Computed values

| formula | symmetry | case | theory | electron affinity (EA) [eV] |
|---|---|---|---|---|
| ThZrTiO6 | Cm | (010) surface, 7.8 Å film | hybrid DFT (HSE06) | 2.08 |
| barium cadmium bismuth fluoride BaCdBiF | P4/nmm, no. 129 | (100) slab, 9.3 Å thin film | rev-vdW-DF2 | 2.68 |